Computed values

ωB97M-V//ωB97X-D3(BJ) predicts that the gas-phase dissociation W(CO)4(py)⁺ → W(CO)4 + pyridine⁺ (py: pyridine) (remark: not checked against measurements; far from the other functionals) has a D(0 K) of 4.10 eV.
rev-vdW-DF2 predicts that Mo(C6H6)2(g) + Si2H6(g) → MoSi2(s) + 2 C6H6(g) + 3 H2(g) (remark: this method missed its lab check, putting depositions too far uphill) has a reaction energy (electronic) of -3.40 eV, a free energy of reaction, ΔGr, at 200 °C and a partial pressure of 1 bar for each gas of -5.11 eV, a free energy of reaction, ΔGr, at 300 °C and a partial pressure of 1 bar for each gas of -5.44 eV and a free energy of reaction, ΔGr, at 400 °C and a partial pressure of 1 bar for each gas of -5.78 eV.
r2SCAN-D4/SMD//B3LYP-D4 with no outer waters and a literature proton hydration energy gives the 0/−1 couple of [TiF3(OH)(H2O)2] in water (remark: the same calculation in ωB97M-V/SMD missed its lab check; the method's mean absolute error on like measurements is 0.26 V) a standard reduction potential vs. SHE of -1.35 V.
RPBE//rev-vdW-DF2 gives the surface reaction cyclo[C(O)CCH2CH2CHCCH2CH2](ads) → cyclo[C(O)CCHCH2CHCCH2CH2](ads) + H(ads) on Pt(111) (remark: not checked against measurements) a surface reaction energy ΔE, each adsorbate in its own cell of -0.36 eV.
r2SCAN+rVV10//rev-vdW-DF2 predicts that the reaction Rh(C2H4)2(acac)* → Rh(CH3C(O)CHC(CH2)O)(C2H4)2* + H* on Rh(211) precovered with 1.7 acac per nm² (1.78 nm² cell, acac: acetylacetonate) (remark: the same calculation in rev-vdW-DF2 missed its lab check on clean surfaces' barriers; the slab's lower magnetic state isn't used) has an activation energy from the adsorbed reactant of 0.70 eV.
r2SCAN predicts that N on O's site in amorphous Ga-Zn oxide (Ga:Zn = 5:1) (at an O site originally bonded to Ga at 1.84 Å, Ga at 1.88 Å, Ga at 1.90 Å, Fermi level at the conduction band minimum, against ½N2 and ½O2) (remark: a learned potential made the glass; not checked against measurements, and a related check on crystals missed; a single hole may be bound too weakly; one site in one model) has a defect formation energy, q = 0 of 4.39 eV.
HSE06 gives the Cu_La defect in A-type La2O3 (net spin moment: 0 μB for charge 0, 1 μB for charge -1) (remark: it has rearranged away from the named sites; the host also self-traps holes; such barriers missed their lab check, and real ones can be far lower) a classical barrier for hole capture at charge state -1 (configuration-coordinate diagram) of 0.02 eV and a Marcus barrier for hole capture in charge state -1 of 0.01 eV.
r2SCAN ΔSCF gives an O atom (neighbours Ga at 1.80 Å (which has 4 O), Zn at 1.98 Å (4 O), Ga at 2.02 Å (5 O)) in amorphous Ga-Zn oxide (Ga:Zn = 1:1) (defect-free, quenched sample 6) (remark: not checked against measurements; a learned potential made the glass) an O 1s chemical shift in binding energy, referenced to the average of all O sites in the defect-free film of -0.57 eV.
HSE06 on r2SCAN geometries gives an O atom (bonded to 2 Ga and 2 Zn at 1.85 to 2.36 Å) in amorphous gallium-zinc oxide (2:1 Ga:Zn) (quenched sample no. 3, free of defects) (remark: such values missed their lab check; a learned potential made the glass) a ¹⁷O C_Q of -4.41 MHz.
r2SCAN+rVV10 predicts that a neutral Y atom on Al's site in clean AlN(0001) (2×2) Al-adatom surface (calculated in a cell of 1.00 square nanometers) (remark: includes a rearrangement of the surface; its k-points omit Γ, so the gap may be too wide) has a highest occupied level of the slab (with Y in an adatom's place, relative to vacuum) of -3.35 eV, a lowest unoccupied level of the slab (with Y in an adatom's place, relative to vacuum) of -2.14 eV, a highest occupied level of the slab (with Y in the top atomic layer (a site that bears an adatom), relative to vacuum) of -4.14 eV and a lowest unoccupied level of the slab (with Y in the top atomic layer (a site that bears an adatom), relative to vacuum) of -3.08 eV.
LDA predicts that Pca2_1 HfO2 with 12.5 cat.% La clustered on adjacent cation sites and compensating V_O on 3.12% of O sites (free of stress, Hf28La4O62 per cell, coherent 180° polarization switching through the tetragonal (t) phase) (remark: not checked against measurements; the polar phase is strongly distorted) has a transition-state energy for polarization switching, relative to the initial polar state of 8.9 meV per formula unit, a relative energy of the reversed state (initial state = 0, dopants not redistributed) of 0.2 meV per formula unit and a spontaneous polarization Ps (half the switched charge along c) of 39.1 μC/cm².
rev-vdW-DF2 gives SiH3 on Si-terminated tetragonal WSi2(112) with 7.2 preadsorbed Si atoms/nm² (1.24 nm² of surface per periodic cell) (remark: this method missed its lab check on clean surfaces; the surface itself rearranges) a formation energy with SiH4(g) and H2(g) as reference states of -0.70 eV.
TASK predicts that Mo_Si near the interface of monolayer MoS2 capped with amorphous SiO2 (6.9 Å deep in the a-SiO2 layer measured from interface 2, bonded to 4 O) (remark: one site in one model; shallow levels aren't counted) has a lowest-energy charge state when the Fermi level lies at the monolayer MoS2 valence-band edge of 1 e and a stable defect charge at EC − EF = 0 in 1L MoS2 of 0.00 e.
TASK predicts that the Ge_2O≡Ge• dangling bond with added SH, near the HfO2/Ge(001) interface (0.3 Å from the bottom HfO2/Ge(001) interface (interface 2), on the Ge side) (remark: one site in one model; one charge is only metastable; a lower structure may be missing; the passivant also bonds to other atoms; a nearby site is lower; a lower state of another sort isn't counted; the same calculation in HSE06 missed its lab check) has a defect level (+2/0) above EV of germanium of -0.21 eV.
HSE06 predicts that Y on Hf's site next to interstitial H in monoclinic HfO2 [P21/c] (charge +1, spin 1/2, about C1 symmetry, nucleus: O with 3 Hf at 2.04 to 2.16 Å, 2.71 Å from the atom with the most spin) has a ¹⁷O principal hyperfine coupling constant (smallest in magnitude) of -0.18 MHz, an intermediate-magnitude principal value of the ¹⁷O hyperfine tensor of 0.21 MHz, a ¹⁷O A-tensor eigenvalue of largest magnitude of -37.8 MHz and a core-polarisation term of the isotropic ¹⁷O HFCC of 10.6 MHz.
r2SCAN ΔSCF on r2SCAN+rVV10 geometries predicts that a C atom (bonded to 2 H and 2 C) of intact adsorbed (3-aminopropyl)triethoxysilane on Ru(0001) surface with a monolayer of hydrogen adsorbed at fcc hollow sites (adsorbate coverage of 0.63 per nm²) (remark: not checked against measurements; at best metastable, as a reacted form is lower; the hole is probably overscreened in this small cell) has a core-level C 1s binding-energy shift (relative to C bonded to 2 H and 2 C in gaseous APTES, after adding the adsorbate-free surface's work function) of 0.07 eV and a final-state (screening) part of the C 1s shift (relative to C bonded to 2 H and 2 C in gaseous APTES, after adding the adsorbate-free surface's work function) of -1.34 eV.
PBEsol on HSE06 geometries predicts that the Ni_Si defect in sinoite (Si2N2O) (charge +1, spin 5/2, about C1 symmetry, nucleus: Si with 1 O at 1.61 Å and 3 N at 1.71 to 1.74 Å, 3.09 Å from the atom with the most spin, mean of 2 alike) has an atomic spin population (Voronoi partitioning) of 0.011 electrons.
r2SCAN gives the Ca_Zr defect in ZrSi2 [Cmcm] a Bader charge on Ca of 1.18 e, a local magnetic moment on Ca of 0 Bohr magnetons, a trace of the relaxation volume tensor of 7.5 Å³ and a nearest Ca–Si separation of 2.76 Å.
LAK on r2SCAN geometries gives wurtzite CdSe (P63mc) with Br on 6.25% of the Se sites (1.1×10²¹ cm⁻³) (periodic array of neutral dopants, at the undoped r2SCAN+rVV10 lattice, no spin-orbit coupling) (remark: the same calculation in HSE06 missed its lab check) a computed bandgap shift of the undoped host with the same number of added electrons and a uniform compensating background of -0.008 eV, an increase in the optical gap ΔEg,opt (undoped host, equal electron density in jellium) of 1.495 eV, an optical effective mass of the undoped host with the same number of electrons added in a jellium background of 0.472 mₑ and a bare free-carrier plasmon energy of the impurity-free host with the same number of added electrons in jellium of 1.79 eV.
r2SCAN+rVV10 on rev-vdW-DF2 geometries predicts that an ordered monolayer of the phosphonic acid C12H24F3O3P (R-PO(OH)2 → RPO3H* + ½ H2, R = 12,12,12-trifluorododecyl) on clean Co(0001) single-crystal surface (packing density 4.76 molecules/nm², 1 per supercell) (remark: not checked against measurements) has a reaction energy per molecule relative to the uncoated surface and gas-phase molecules (negative = favorable) of -2.80 eV and a work function Φ of the uncoated substrate of 5.09 eV.
ωB97X-D3(BJ) predicts that gas-phase NH3 addition to MoO2(acac)2 forming Mo(NH2O)(acac)2(OH) (acac: acetylacetonate) has a d(H–N) of the broken bond in the product of 3.53 Å, a Mayer bond order between the formerly bonded H and N atoms in the product of 0.00, a d(H–O) of the new bond in the product of 0.96 Å, a Mayer bond order of the new H-O bond in the product of 0.94, a d(N–O) of the new bond in the product of 1.38 Å and a Mayer bond order of the new N-O bond in the product of 1.01.
PBEsol predicts that Na/In co-doped zinc-blende ZnO (16.7% Na and 16.7% In, as fractions of cation sites) (stress-free, Zn32Na8In8O48 SQS supercell, one configuration) (remark: not checked against measurements) has an energy above the wurtzite phase of 5.3 meV per formula unit.
r2SCAN predicts that Ge on Zr's site next to Nb on Zr's site in monoclinic ZrO2 [P21/c] (in its lowest form at each charge) (remark: the supercell may bias an open shell's anisotropy; not checked against measurements) has a lowest principal value of the defect elastic dipole, q = -2, Fermi energy at the valence-band maximum (expansion positive) of 3.7 eV, a median eigenvalue of Pij for q = -2 and EF = Ev (positive = lattice expansion) of 6.2 eV and a maximum eigenvalue of the elastic dipole tensor Pij for q = -2 and EF = E_VBM (positive = expansive) of 15.5 eV.
harmonic transition-state theory on RPBE//rev-vdW-DF2 gives the reaction Ir(hfac)(CO)2* → Ir(hfac)(CO)* + CO* on Ir(211) precovered with 7.7 CO per nm² (1.82 nm² cell, hfac: hexafluoroacetylacetonate) (remark: may be too fast, as any rise to the separated fragments isn't counted) a log10(reaction probability per collision from the gas) at 300 °C, site blocking by the layer ignored of -34.0.